Calculated properties

A suspended (111)-oriented film, 1.09 nm in thickness, of triniobium aluminide (Nb3Al) (Pm-3n, No. 223) (15-atomic-layer slab, Al termination on both surfaces, 300 K, current ∥ [1-21]) was studied in r2SCAN (remark: not checked against measurements), where its ballistic electrical conductance per unit transverse length equals 3.14 G₀/nm, its ballistic conductance per unit cross-sectional area equals 0.223 ×10¹⁵ S/m², its specific ballistic conductance (G/A) divided by its bulk value equals 0.220 and its electrical conductivity normalized to the bulk value for the same constant relaxation time equals 0.109.
the transition state for diffusion of F into the Si-terminated Mo3Si(110) surface (the most weakly bound atom of an adsorbed layer of 10.3 F atoms/nm² (7 per cell), with the others left on the surface, between its most stable site on the surface and that up to 2.15 Å deep) was studied in rev-vdW-DF2 (remark: the saddle leads to a state with another adatom moved), where its height of F relative to the top atomic plane of the clean surface equals -2.21 angstrom, its shortest F–Si distance equals 1.78 angstrom, its shortest F–Mo distance equals 2.11 angstrom, its nearest-neighbor F–F distance between this atom and the rest of the layer equals 4.08 angstrom and its AIM atomic charge q_F equals -0.95 e.
Within r2SCAN+rVV10//rev-vdW-DF2, Mo(CO)2 adsorbed on Mo(321) precovered with 10.8 N per nm² (1.11 nm² cell) (remark: the same calculation in rev-vdW-DF2 missed its lab check on clean surfaces; the surface itself rearranges; the layer rearranges into a higher form than its reference, and a lower one may exist; the layer has a lower arrangement that the search missed; the search may have missed a lower arrangement of the layer; the clean surface was searched harder than the layer) is found to have a weakening of adsorption relative to the clean surface (positive if weaker) of 1.36 eV.
Within harmonic transition-state theory on rev-vdW-DF2, the surface reaction CH2N_ads → CH2_ads + N_ads on tetragonal MoSi2(110) terminated by both Mo and Si atoms (remark: this method missed its lab check on barriers) is found to have a log10 of the forward rate coefficient in s⁻¹ at 200 °C of -0.5, a log10 of the forward rate coefficient in s⁻¹ at 300 °C of 2.0, a log10 of the forward rate coefficient in s⁻¹ at 400 °C of 3.7 and a base-10 logarithm of the per-site reverse rate constant in s⁻¹ at 300 °C and unit coverages of -2.4.
Within G0W0@ωB97X-D3(BJ)//ωB97X-D3(BJ), gaseous BMe3(OMe2) (name: (dimethyl ether)trimethylboron) is found to have a binding energy of occupied level 7, counted from the highest, with levels of like energy grouped of 14.1 eV, a binding energy of occupied level 8, counted from the highest, with levels of like energy grouped of 14.4 eV, a binding energy of occupied level 9, counted from the highest, with levels of like energy grouped of 14.9 eV, a binding energy of occupied level 10, counted from the highest, with levels of like energy grouped of 15.0 eV, a binding energy of occupied level 11, counted from the highest, with levels of like energy grouped of 17.1 eV and a binding energy of occupied level 12, counted from the highest, with levels of like energy grouped of 17.1 eV.
Within HISS, substitutional gold in carbon (C) (Fd-3m, No. 227) (spin state with total moment 1 μB for defect charge +2 and 2 μB for defect charge +1) (remark: the spin is unsure; such values missed their lab check) is found to have a spectral width of the emission at T = 0 K (e⁻ capture, initial q = +2) of 0.17 eV and a PL band width W(0 K) for hole capture by the +1 state of 0.20 eV.
Within HSE06 ΔSCF on r2SCAN geometries, Al on Si's site next to interstitial Na in alpha-quartz SiO2 (P3221) (charge 0, atom: O with 1 Si at 1.59 Å, 1 Al at 1.76 Å and 1 Na at 2.16 Å, 1.8 Å from the defect) (remark: such values missed their lab check) is found to have an O 1s XPS chemical shift relative to the defect-free host of -0.96 eV.
An ordered monolayer of the thiol C4H10S (R-SH → RS* + ½ H2, R = butyl) on bare Al(111) (4.84 molecules per nm², 1 per cell) was studied in BEEF-vdW on rev-vdW-DF2 geometries (remark: not checked against measurements; a thicker slab binds a little more weakly), where its per-molecule reaction energy ΔE_r (from the uncoated surface and gaseous reactant, ΔE_r < 0 favorable) equals -1.16 eV.
An O atom (neighbours In at 2.05 Å (which has 5 O), In at 2.08 Å (6 O), In at 2.12 Å (6 O); 3.73 Å from the defect) at an O vacancy (charge 0; the missing O was bonded to 2 In and 1 Ga; nearest metals Ga at 1.1 Å, In at 2.0 Å, In at 3.0 Å, Zn at 3.2 Å and In at 3.6 Å) in amorphous InGaZnO4 (cooled at 270 K/ps) (1 eV broadening, energy scale calibrated to ZnO's measured peak) was studied in r2SCAN with a full core hole (remark: not checked against measurements; a learned potential made the glass; includes a lasting rearrangement of the glass), where its O K-edge σ_abs at peak 1 of 5 equals 1.01 Mb, its peak absorption cross section at the oxygen K edge (2nd peak out of 5) equals 0.64 Mb, its peak absorption cross section σ_peak at the oxygen K edge (3rd peak out of 5) equals 0.79 Mb, its absolute height of the 4th of 5 oxygen K-edge XAS peaks equals 0.71 Mb and its absolute height of the 5th of 5 oxygen K-edge XAS peaks equals 0.38 Mb.
Within RPBE on r2SCAN+rVV10 geometries, one Sr atom on free-standing monolayer 1H-WS2 with two neighbouring empty S columns (remark: the same calculation in r2SCAN+rVV10 missed its lab check) is found to have a binding energy at the most stable site, relative to the free atom (positive = bound) of 2.98 eV, an energy at the penetration transition state, referenced to the free atom of 2.63 eV, a most favorable site energy, adatom on the perfect sheet as reference of -2.75 eV and an energy relative to an adatom on the pristine sheet at the transition state for passing through of 2.86 eV.
The O atom (of those within 4 Å) whose 1s level changes most at an O vacancy holding one H (charge +1) in am-In2O3 was studied in LAK ΔSCF on r2SCAN geometries (remark: not checked against measurements; a learned potential made the glass; without the cell's charged background, about 0.2 eV higher per unit of positive charge; some sites include a lasting rearrangement of the glass), where its O 1s ⟨ΔE_b⟩ over 21 sites (zero at the mean O binding energy of the film without defects) equals 0.07 eV, its O 1s core-level binding energy shift relative to the O average in the defect-free film (minimum over 21 sites) equals -0.40 eV, its highest O 1s core-level shift among 21 sites, relative to the mean O 1s binding energy of the defect-free film equals 0.75 eV, its mean O 1s binding energy of the 10 sites bound to 3 In minus that of all O atoms in the defect-free film equals -0.07 eV and its mean O 1s binding energy of the 11 sites bound to 4 In minus that of all O atoms in the defect-free film equals 0.20 eV.
a cubic ZnO (100) slab model (rock salt, Fm-3m, 8 cation layers, no substrate) (2×2 in-plane cell, uptake of 2 HF per face per 36 Å²) was studied in PBEsol on r2SCAN+rVV10 geometries (remark: not checked against measurements; sensitive to the arrangement of H), where its vacuum-level difference ΔE_vac between the two sides (absolute value) equals 0.01 eV.
An I atom (bonded to Hf, and to Hf of the surface; I-Hf 2.95 Å, I-surface Hf 3.03 Å) of intact adsorbed HfI4 on clean m-HfO2(-111) (adsorbed at an areal density of 0.76/nm²) was studied in HSE06 ΔSCF on r2SCAN+rVV10 geometries (remark: not checked against measurements), where its I 3d5/2 XPS chemical shift referenced to the I atom bonded to Hf in the free HfI4 molecule equals -1.76 eV.
Within optB88-vdW//rev-vdW-DF2, the reaction Ni(EtCp)2* → Ni(EtCp)* + (EtCp)* on Ni/Si-terminated NiSi(111) precovered with 2.6 H per nm² (1.54 nm² cell) (remark: the same calculation in rev-vdW-DF2 missed its lab check on clean surfaces' barriers; DFT didn't follow the whole path; the clean surface's value is doubtful) is found to have a transition-state energy relative to that on the clean surface, both referenced to the gas phase of 0.92 eV.
Within r2SCAN+rVV10, antipolar orthorhombic (Pbca) ZrO2 with Nd on 6.25% of the cation sites and compensating vacancies on 1.56% of the O sites (clamped to the polar phase's (001) plane at -2% biaxial strain, in its own lowest orientation, one quasi-random Zr30Nd2O63 cell) is found to have a volume per cation of 34.21 Å3 and a mean in-plane stress (tensile positive) of 0.0 GPa.
Within rev-vdW-DF2, an ordered monolayer of the carboxylic acid C13H10O2 (R-COOH → RCOO* + ½ H2, R = biphenyl-4-yl) on unmodified tantalum (110) (remark: not checked against measurements; a small difference, which magnifies errors; at one density or more, a carboxylate has bent over, and binds through its carbon too) is found to have a ΔE per added molecule (3.72 → 4.35 molecules/nm², ΔE < 0 favorable) of -3.5 eV and a ΔE per added molecule (4.35 → 5.21 molecules/nm², ΔE < 0 favorable) of -0.6 eV.
An O atom (bonded to 3 In at 2.05 to 2.21 Å) in amorphous In-Zn oxide (In:Zn = 5:1) (defect-free, quenched sample 7) was studied in HSE06 on r2SCAN geometries (remark: such values missed their lab check; a learned potential made the glass), where its ¹⁷O quadrupolar coupling constant C_Q equals 3.50 MHz.
Within r2SCAN, an O atom (bonded to 2 In and 1 Zn at 1.96 to 2.13 Å) in a-InZnO (In:Zn = 2:1) (pristine, quenched model 6) (remark: such values missed their lab check; a learned potential made the glass) is found to have a ¹⁷O quadrupolar coupling constant C_Q of 3.05 MHz and an electric field gradient asymmetry parameter of 0.64.
Within r2SCAN, a Zn atom (bonded to 4 O at 1.91 to 2.03 Å) in amorphous indium gallium zinc oxide with an atomic ratio of In:Ga:Zn = 2:3:1 (pristine, quenched model 6) (remark: such values missed their lab check; a learned potential made the glass) is found to have a ⁶⁷Zn quadrupolar coupling constant C_Q of 12.9 MHz and an electric field gradient asymmetry parameter of 0.55.
A C atom (bonded to 3 H and Si; one of 3 alike) of intact adsorbed SiMe3(OH) on Ir(111)-(2×2)-O (θ = 1/4, fcc sites) (adsorbed at an areal density of 0.98/nm²) was studied in RPBE ΔSCF on r2SCAN+rVV10 geometries (remark: its lab check passed, but had no case like this), where its binding energy of the C 1s photoemission line (zero at the Fermi level, calibrated using one measured line) equals 283.84 eV.
The complex formed by hafnium incorporated on the aluminum sublattice and yttrium incorporated on the aluminum sublattice in wurtzite aluminum nitride (P63mc, No. 186) (most stable geometry for each charge state) was studied in HSE06 (remark: not checked against measurements), where its defect relaxation volume for q = 0 equals 22.2 Å3, its biaxial strain coefficient of the formation energy, (001) plane, tensile strain positive, charge state q = 0 equals -484 meV/%, its strain derivative of the defect formation energy for uniaxial stress along [100] (tensile strain positive), charge state 0, minimum over defect orientations equals -184 meV/% and its strain sensitivity of the defect formation energy under [100] uniaxial tensile stress, signed maximum over orientations (q = 0) equals -159 meV/%.
Within LAK on r2SCAN geometries, a Zn atom (bonded to 4 O; 3.99 Å from the defect) at an O vacancy holding one H (charge -1; as H on metal; the missing O was bonded to 1 In, 1 Ga and 1 Zn; nearest metals Ga at 1.6 Å, Zn at 1.7 Å, In at 2.5 Å, Zn at 3.2 Å and Ga at 3.2 Å) in amorphous indium gallium zinc oxide with an atomic ratio of In:Ga:Zn = 1:2:1 (remark: such values missed their lab check; a learned potential made the glass; metals trap two of the electrons, and in HSE06 such forms are almost never as stable as charge +1) is found to have a ⁶⁷Zn quadrupolar coupling constant C_Q of -20.9 MHz.
Within LAK on r2SCAN geometries, an In atom (bonded to 5 O; to 6 O without the defect; 3.98 Å from the defect) at an O vacancy (charge 0; the missing O was bonded to 2 In and 1 Ga; nearest metals Ga at 1.5 Å, In at 1.9 Å, In at 2.4 Å, In at 3.2 Å and Ga at 3.3 Å) in a-InGaO (In:Ga = 2:1) (remark: such values missed their lab check, which had only other elements; a learned potential made the glass) is found to have a quadrupole coupling constant C_Q of ¹¹⁵In of 256 MHz.
Within LDA on r2SCAN+rVV10 geometries, a hexagonal wurtzite Al0.67Sc0.33N(0001) slab between the Ti-terminated (111) surfaces of two TiN electrodes shorted together (8 cation planes thick, ordered alloy with zigzag chains of the rarer cation, rock-salt TiN strained to fit the film, single domain, with 1/3 O added for each outermost cation at its top interface, polarized away from the top interface) (remark: not checked against measurements; the electrode is strained by up to 5.6%; an interface reacted; sensitive to spin; carriers spilled into the film in r2SCAN+rVV10, so barriers and fields reflect a pinned band edge, not the interface) is found to have an out-of-plane electric field in the film (negative when opposite to the polarization) of 10.5 MV/cm.
Within DD-RSH-CAM, tin incorporated on the selenium sublattice in ordered Mg0.125Zn0.875Se (F-43m, No. 216) (ordered alloy, 16e Wyckoff site, 4-fold Zn coordination, average bond length 2.47 Å) is found to have a PL band width W(300 K) for hole capture by the 0 state of 0.34 eV.
gaseous S(NEtMe)2 (name: bis(ethylmethylamido)sulfur) was studied in ωB97M-V without VV10//ωB97X-D3(BJ) (remark: not checked against measurements), where its mean static electronic polarizability volume α′ equals 17.2 Å3.
Within r2SCAN, an O atom (bonded to 3 Ga; 2.46 Å from the defect) at an O vacancy (charge +2; the missing O was bonded to 4 Ga; nearest metals Ga at 2.1 Å, Ga at 2.2 Å, Ga at 2.3 Å, Ga at 2.5 Å and Ga at 3.4 Å) in am-Ga2O3 (remark: not checked against measurements; a learned potential made the glass; without the cell's charged background, about 0.2 eV higher per unit of positive charge; with the core hole its sign may differ) is found to have an O 1s BE shift (initial state only) vs. mean O BE of the defect-free film of 0.23 eV and an initial-state contribution to the O 1s binding energy shift, referenced to the same atom with no defect present of 0.76 eV.
Within r2SCAN+rVV10//rev-vdW-DF2, cyclo[CH2CH2CH2CH2CH2CH2CHCH] adsorbed on Al/Cu-terminated η2-CuAl(001) (axes b < c < a) (remark: the same calculation in rev-vdW-DF2 missed its lab check on binding energies) is found to have an adsorption free energy in the harmonic approximation at 200 °C and 10 Pa of 0.01 eV, an adsorption free energy in the harmonic approximation at 300 °C and 10 Pa of 0.30 eV and an adsorption free energy in the harmonic approximation at 400 °C and 10 Pa of 0.58 eV.
Within HSE06, the complex formed by substitutional gold and substitutional tin in c-silicon (spin state with total moment 1 μB for defect charge 0 and 0 μB for defect charge -1) (remark: such values missed their lab check) is found to have a spectral width of the emission at T = 0 K (e⁻ capture, initial q = 0) of 0.10 eV and a PL band width W(0 K) for hole capture by the -1 state of 0.10 eV.
Within RPBE//rev-vdW-DF2, adsorbed CuCl splitting into Cu* and Cl* on the Al-terminated θ-CuAl2 (001) facet precovered with 6.2 C2H5 per nm² (cell cross-section 1.46 nm^2) (remark: the surface itself rearranges; the layer rearranges into a lower form than its reference; an adsorbed atom has sunk below the surface; the layer has a lower arrangement that the search missed) is found to have an E_a of the reverse step, with the products adsorbed apart as the reference of 1.19 eV.
Within RPBE on rescaled r2SCAN geometries, a suspended (100)-oriented film, 1.91 nm in thickness, of osmium monosilicide (OsSi) (Pm-3m, No. 221) (13-atomic-layer slab with two Si-terminated surfaces) (remark: not checked against measurements) is found to have an E − E_bulk per atom (0 K, μ of excess atoms set to that of diamond-cubic Si) of 0.161 eV/atom and a surface energy per nominal area at 0 K (excess atoms referenced to diamond-cubic Si) of 1.90 J m-2.
Within PBE0-D3(BJ)//ωB97X-D3(BJ), the pre-reactive complex of the abstraction IrCl(CO)3 + CH3 → Ir(CO)3 + CH3Cl in the gas phase (2S+1 = 2) (remark: not checked against measurements; strong spin-orbit coupling is left out) is found to have an enthalpy at 298 K with respect to the infinitely separated reactants of -83.2 kJ mol⁻¹.